Simulation summary

HSE06 run on YAlN2(0 1 0) surface in Pna21, orthorhombic, 3.5-Å-thick slab finished: ionization potential (IP) = 4.1 eV
r²SCAN+D3(BJ) run on Ba2MgO3 in C2/c, (001) surface, 6.2 Å film finished: ionization potential (IP) = 4.3 eV
r²SCAN run on Pt3S2Se4, sheet finished: ionization potential (IP) = 6.0 eV
r²SCAN run on SrTe2(1 0 0) surface in I4/mcm, tetragonal, 10.4-Å-thick slab finished: ionization potential (IP) = 5.0 eV
HLE17 run on SrAgBiSe3(0 1 0) surface in P21/m, monoclinic, 10.4-Å-thick slab finished: ionization potential (IP) = 6.7 eV
SCAN+rVV10 run on Ga5PAs3Sb(0 1 0) surface in Imm2, orthorhombic, 4.0-Å-thick slab finished: ionization potential (IP) = 4.9 eV
PBE0@PBE run on vacancy-ordered double perovskite Cs2TeCl6 in Fm-3m, (111) surface, 18.1 Å film finished: ionization potential (IP) = 6.9 eV
EV93 run on La4N2O3(0 1 0) surface in C2/m, monoclinic, 7.3-Å-thick slab finished: ionization potential (IP) = 2.7 eV